Computed values

| formula | symmetry | case | theory | remark | work function minus that of the bare surface [eV] |
|---|---|---|---|---|---|
| copper | Fm-3m | silicon as a solute on the (100) face, unreconstructed, with the step along [011], on the vicinal (9 -1 1) surface with terraces 11.4 Å wide, one Si per 7.6 Å of step, with Si in place of a top-layer Cu atom at the step's foot | DFT (PBEsol) | converged only to about 0.04 eV | 0.01 |